| compound | symmetry | system | functional | remark | result |
|---|---|---|---|---|---|
| monoclinic CsGaO₂ | C2/c, no. 15 | - | r2SCAN | - | volume per atom 22 Å³/atom |
| orthorhombic ThVN₃ | Ima2, no. 46 | - | HSE06 | - | calculated minimum direct band gap 2.12 eV |
| 1T-TiTe₂ | - | - | r²SCAN, for the best-conducting or the mean polarisation | above a zero of ε1 at 0.45 eV that is too damped to count | lowest plasmon energy ħω_p (highest-conductivity or averaged polarization) 5.96 eV |
| tetragonal NaPtH₂ | P4/mmm, no. 123 | - | phonons alone in PBEsol, at 300 K | - | electron MFP at 300 K 37.1 nm |
| CsNbB2O6 | Pmn21 | - | r²SCAN+rVV10 | - | net spin moment 0.0 μB/atom |
| cubic MgAl₂Se₄ | Fd3̄m, no. 227 | - | HSE06 | - | calculated E_gap 2.6 eV |
| trigonal TlAlMo₂O₈ | P3̄m1, no. 164 | - | r2SCAN | - | density 4.63 g/cm³; energy relative to competing phases -12 meV atom⁻¹; cohesive energy (E_coh) 5.56 eV/atom |
| rhombohedral AgMgScI₆ | R3, no. 146 | - | r²SCAN+rVV10, averaged at 300 K | - | mean hole effective mass m_h* 3.02 m_e |
| monoclinic Zn₂SbP₂I | C2/c, no. 15 | - | r²SCAN+rVV10 | - | E_form -0.3 eV/atom |
| monoclinic NaCaNi₂O₄ | P2/m, no. 10 | - | r2SCAN | - | density 4.88 g/cm³; energy relative to competing phases 65 meV atom⁻¹; cohesive energy (E_coh) 4.71 eV/atom; electronic density of states at the Fermi level N(E_F) 0.43 per eV per atom |
| tetragonal RhIrBeB₂ | P4/nmm, no. 129 | - | time-dependent LDA | - | energy of the dominant peak in the electron energy-loss spectrum from time-dependent DFT 26.9 eV |
| orthorhombic Li₄ZnAs₂ | Pmn2₁, no. 31 | - | r²SCAN+rVV10 | - | volume per atom 15 Å³/atom |
| orthorhombic RhTe₃ | Pmma, no. 51 | - | r²SCAN+D4 | - | volume per atom 27 Å³/atom |
| orthorhombic ThAl₂As₂Se₂ | Cccm, no. 66 | temperature: 300, grain: 50 | Boltzmann equation in PET-MAD, on a structure that the potential relaxed and DFT didn't | - | MLIP-BTE ⟨κ_lat⟩ at 300 K 3.72 W m⁻¹ K⁻¹; maximum directional lattice thermal conductivity κ_lat at T = 300 K (BTE with MLIP force constants) 4.13 W m⁻¹ K⁻¹; lowest directional lattice thermal conductivity at 300 K from the Boltzmann transport equation with a machine-learning interatomic potential 3.20 W m⁻¹ K⁻¹; lattice thermal conductivity anisotropy ratio κ_max/κ_min at 300 K (BTE, machine-learned potential) 1.29; direction-averaged LTC in the isotopically pure limit at 300 K (MLP-based phonon BTE) 3.75 W m⁻¹ K⁻¹; avg. phonon linewidth/frequency (300 K, BTE, ML potential) 1.1 % |
| monoclinic SnBrF | P2₁, no. 4 | - | HSE06 | - | calculated E_gap 3.3 eV |
| trigonal SbTe₂ | P3̄m1, no. 164 | - | r²SCAN+rVV10 | - | total solar absorptance of a smooth, flat surface 42 %; Q_LSP (−ε′/ε″) at 633 nm 0.00; 633 nm reflectivity 44 %; visible light transmittance of a film 10 nm thick 15 %; reflectance difference between polarizations at 633 nm 4 points; average interband ε_2 from 800 to 2500 nm 27.6 |
| rhombohedral YZrSe₂ | R3̄m, no. 166 | - | r2SCAN | - | volume per atom 22 Å³/atom |
| orthorhombic BaZnSi₂O₆ | Pmmm, no. 47 | - | r2SCAN | - | net spin moment 0.0 μB/atom |
| rhombohedral Pd₂PtTe₄ | R3̄m, no. 166 | - | vdW-DF-cx | - | E_form -0.3 eV/atom |
| trigonal Cs₂PdAu | P3̄m1, no. 164 | - | r²SCAN+rVV10, for the best-conducting or the mean polarisation | - | photon energy at which the interband ε_2 reaches 1 for the best-conducting or the mean polarization 0.93 eV; lowest plasmon energy ħω_p (highest-conductivity or averaged polarization) 4.28 eV |
| K4HgP2 | R-3m | - | DD-r²SCANH with spin-orbit coupling | - | E_g^dir − E_g (DD-r2SCANH) 0.05 eV |
| rhombohedral Tl₆WO₁₂ | R3̄, no. 148 | - | HSE06 | - | calculated minimum direct band gap 1.37 eV |
| cubic BaCuBi₃ | Pm3̄m, no. 221 | - | r²SCAN+rVV10 | - | E_form -0.3 eV/atom |
| triclinic Li₄MoO₅ | P1̄, no. 2 | - | r2SCAN | - | E_form -2.3 eV/atom |